{"formula": "YSc₄", "sg": "I4/mmm", "xc": "rev-vdW-DF2", "DOS near E_F (about ±0.2 eV) [states/eV per atom]": 1.947}
{"formula": "Ti2FeIn", "sg": "P4/mmm", "case": "(110) surface, 8.2 Å film", "xc": "MS-B86bl", "DOS near E_F (about ±0.2 eV) [states/eV per atom]": 0.907}